Calculated properties

When Hf substituting for Ti (3-fold site) in Ti3ZnC2 (P63/mmc) (1 in 24) is calculated with GGA-PBEsol, the energy of substitution is 0.16 eV.
We ran HSE on a neutral Sc vacancy (next to 4 Pt, 5 Sc and 3 Sn) in Sc2PtSn (P21/m) (32-atom cell) and found that its density of electronic states g(E) within roughly 0.4 eV on either side of the Fermi level is 0.282 states/eV per atom.
We ran GGA-PBEsol on a V_Ni (q = 0) center (next to 8 Ni and 4 Sb) in Ni6InSb (P4/mmm) (periodic cell with 32 atoms) (remark: doubtful: the average over energy may be far from the value at the Fermi level itself, and can even change the other way) and found that its density of electronic states g(E) within roughly 0.4 eV on either side of the Fermi level is 0.896 states/eV per atom.
When a sheet of Bi5SbS3Te6 (Cm) (1 layer) is calculated with r2SCAN+D3(BJ), the effective mass of electrons is 0.16 m₀.
When a Nb_Ta (q = 0) center (site 1 of 2) in Ta2NbV3N6 (P-6) (periodic cell with 36 atoms) is calculated with r²SCAN, the average outward relaxation of the first-neighbor shell around the defect is 0.011 angstrom and the maximum change in position of a host atom is 0.012 angstrom.
We ran HSE on a (010) film of MgNi5 (approx. thickness 11 Å, Au instead of the outermost Ni) (remark: doubtful) and found that its WF is 5.01 eV.
When the (100) RbNa2NiO2 surface (I4/mmm) (film 9.3 angstroms in thickness) is calculated with r2SCAN+rVV10 (remark: doubtful: it includes the strain energy of another functional's geometry), the surface formation energy is 0.41 J m-2.
We ran r2SCAN+SOC on 21R-SiC (R3m) and found that its calculated maximum bandgap in the neighbourhood of the Fermi energy is 2.218 eV and its calculated HOMO-LUMO gap is 2.218 eV. In experiments on SiC (R3m), the band gap is 2.86 eV (21R, 4.2 K, indirect, exciton gap (exciton binding energy not added)).